According to r²SCAN, Mo2IrCo5 (Amm2) (+2.25% shear strain between [010] and [100]) (remark: doubtful: two programs disagree under PBEsol) has a refractive index at 589 nm of 5.628, an extinction coefficient at 589 nm of 5.103 and an extinction coefficient at 193 nm of 2.422.
At the GGA-PBEsol level, alpha-Ta₂C (+3.38% [11̄00]/[0001] shear strain) shows a refractive index at 589 nm of 3.381 and a refractive index at 193 nm of 2.133.
According to r²SCAN, RuO2 (P42/mnm) has a refractive index at 589 nm of 0.508 and a refractive index at 193 nm of 2.008.
At the GGA-PBEsol level, Pb3HgTe4 (P4/mmm) (at 8 GPa) (remark: doubtful: two programs disagree under PBEsol) shows a refractive index at 589 nm of 4.038.
According to r²SCAN+rVV10, AgSbS₂ (Pma2, no. 28) (remark: doubtful) has a refractive index at 589 nm of 3.118.
According to HSE, TlVBr₆ (F4̄3m, no. 216) (remark: doubtful: two programs disagree under PBEsol) has a refractive index at 589 nm of 2.488.
According to GGA-PBEsol, TaNbRh₆ (P4/mmm, no. 123) (biaxial ε∥ = -4.5%, (001) plane) (remark: doubtful: two programs disagree under PBEsol) has a refractive index at 589 nm of 4.646.
According to HSE, Zn₂Hg₂SSe₃ (P4̄2₁m, no. 113) (remark: doubtful: two programs disagree under PBEsol) has a refractive index at 589 nm of 2.735.